First-principles data

At the HSE03 level, Gd3SbO3 (C2/m) (remark: not the ground state) shows a maximum spin magnetic moment on a single atom of 6.933 μB.
According to B3PW91, a neutral Se vacancy (next to 2 Mn) in CsGdMnSe3 (Cmcm) (36-atom cell) (remark: not the ground state) has a maximum spin magnetic moment on a single atom of 6.867 μB.
According to PBEsol, the (10-10) surface of MnHfF6 (R-3) (8.3 Å film) has a maximum spin magnetic moment on a single atom of 4.346 μB.
At the PBEsol level, Y15AuO24 (R-3) shows a maximum spin magnetic moment on a single atom of 0.828 μB.
According to HLE16, the (0 1 0) surface of Fe2P2O7 (C2/m) (8.0 Å film) has a maximum spin magnetic moment on a single atom of 3.658 μB.
At the r2SCAN+rVV10 level, a S substitutional on I in BaH4O2I2 (C2/c) (1 in 8) (remark: doubtful: the result may have an error that comes from the set-up or the analysis) shows a maximum spin magnetic moment on a single atom of 0.556 μB.
At the r2SCAN+SOC level, LaUAs2 (P4/mmm) (remark: doubtful: the cells may be in different spin or electronic states, so their differences needn't come from the stated change) shows a maximum spin magnetic moment on a single atom of 2.112 μB and a highest atom-resolved orbital moment mL in absolute value of 3.511 μB.
According to PBEsol, Fe2CoGe (F-43m) has a maximum spin magnetic moment on a single atom of 2.670 μB.
At the PBEsol+U level, Pu4SO3F4 (I-42m) (remark: doubtful: the result may have an error that comes from the set-up or the analysis) shows a maximum spin magnetic moment on a single atom of 4.284 μB.
At the WC level, TiVO4 (Pca21) shows a maximum spin magnetic moment on a single atom of 0.929 μB.
According to rVV10, a sheet of VSnPtSe6 (Cm) (1 layer) has a maximum spin magnetic moment on a single atom of 1.179 μB.
According to r2SCAN, a neutral Ge-site vacancy in CdZnGeO4 (I212121) (28-atom cell) (remark: doubtful) has a maximum spin magnetic moment on a single atom of 0.741 μB.
According to r2SCAN+rVV10, the (0 0 1) surface of TiMnO4 (P2/c) (9.7 Å film) (remark: not the ground state) has a maximum spin magnetic moment on a single atom of 2.573 μB.
According to HSE06, FeCoPd4Ni10 (C2/m) has a maximum spin magnetic moment on a single atom of 3.301 μB.
At the PBEsol+SOC level, Ba2UMnO6 (Fm-3m) shows a maximum spin magnetic moment on a single atom of 4.066 μB and a highest atom-resolved orbital moment mL in absolute value of 0.334 μB.
At the r2SCAN+rVV10 level, an atomically thin sheet of MnTeMoO6 shows a maximum spin magnetic moment on a single atom of 4.334 μB.
According to LDA, KNiAu3C6N6 (P312) has a maximum spin magnetic moment on a single atom of 1.551 μB.
In experiments on Fe3O4 (Fd-3m), the ordered moment is 4 μB (powder, for Fe, 298 K, A (tetrahedral) site, room temperature uncertain). According to HSE03, Fe3O4 (I41/amd) has a maximum spin magnetic moment on a single atom of 4.139 μB.
According to rev-vdW-DF2, Mn4ZnGaC2 (P-6m2) (remark: doubtful: the result may owe much to the strain of another method's geometry) has a maximum spin magnetic moment on a single atom of 2.161 μB.
At the r2SCAN+rVV10 level, an Ir substitutional on Pb in tetragonal PbTiO3 (P4mm) (1 in 8) (remark: doubtful: the run may have ended in a false, metastable or unconverged electronic or spin state) shows a maximum spin magnetic moment on a single atom of 0.575 μB.
At the PBEsol+U level, the (100) surface of ReCr2O6 (P42/mnm) (4.5 Å film) shows a maximum spin magnetic moment on a single atom of 3.058 μB.
At the r2SCAN-L level, WMo2Cr (F-43m) (remark: doubtful: the moment doesn't fit the electron count, so bands are partly filled on this k-mesh) shows a maximum spin magnetic moment on a single atom of 0.325 μB.
At the r2SCAN+rVV10 level, the (1 1 1) surface of Rb2RuI6 (Fm-3m) (6.4 Å film) shows a maximum spin magnetic moment on a single atom of 1.527 μB.
At the CAM-B3LYP level, a Br substitutional on O (next to 2 Sc and 1 Ta) in wolframite-type ScTaO4 (P2/c) (1 in 16) (remark: doubtful: differences from other cells or methods may come from unequal k-meshes, smearings or other settings) shows a maximum spin magnetic moment on a single atom of 0.399 μB.